First-principles data

compound  space group  system  functional  result
Co4Ag  R-3m  -  EAM (force field)  G_VRH 52.96 GPa; isotropic Young's modulus in the Voigt–Reuss–Hill (VRH) scheme 142.8 GPa; elastic stiffness constant C11 242.3 GPa; elastic stiffness constant C12 118.8 GPa; elastic stiffness constant C13 105.1 GPa; elastic stiffness constant C33 270.1 GPa
monoclinic Al5PtCo2Ir2  C2/m  -  PET-OMat-S (machine-learned potential)  G_VRH 71.42 GPa; isotropic Young's modulus in the Voigt–Reuss–Hill (VRH) scheme 190.6 GPa; Poisson's ratio (Voigt–Reuss–Hill average) 0.335; isotropic aggregate VP 5.238 km s⁻¹; shear sound speed (polycrystalline) 2.612 km s⁻¹; elastic Debye temperature θD 369.2 K
rhombohedral Pt5AgNi  R3m  -  PET-OMat-S (machine-learned potential)  G_VRH 52.08 GPa; isotropic Young's modulus in the Voigt–Reuss–Hill (VRH) scheme 143.9 GPa; elastic stiffness constant C11 303.7 GPa; elastic stiffness constant C12 166.9 GPa; elastic stiffness constant C13 149.3 GPa; elastic stiffness constant C33 288.3 GPa
rhombohedral Y2S2Se  R-3m  at the lattice parameters of Bi2S2Se  rev-vdW-DF2  G_VRH 13.52 GPa; isotropic Young's modulus in the Voigt–Reuss–Hill (VRH) scheme 34.24 GPa; elastic stiffness constant C11 88.10 GPa; elastic stiffness constant C12 23.62 GPa; elastic stiffness constant C13 6.72 GPa